Calculated properties

Crystal & Symmetry & System & Functional & Result \\
\hline
rhombohedral TiPbCl$_{6}$ & R3, No. 146 & isolated sheet, thickness of 2 layers & PBE+D3(BJ) & conduction-band effective mass 4.93 m_e \\
orthorhombic TiGeSi(100) surface & Fdd2, No. 43 & thickness t = 4.9 Å & PBEsol & surface energy per unit area 1.42 J m⁻² \\
rocksalt lanthanum antimonide & - & neutral missing La atom (V$_{\mathrm{La}}$), 32 atoms per supercell & LDA & density of states N(E) averaged over approximately E$_{F}$ ± 0.4 eV 0.359 states/eV per atom \\
orthorhombic Ge$_{2}$Si$_{5}$C & Pmm2, No. 25 & neutral missing Si atom (V$_{\mathrm{Si}}$) (site 2 of 3), 32 atoms per supercell & PBEsol & density of states N(E) averaged over approximately E$_{F}$ ± 0.4 eV 0.111 states/eV per atom \\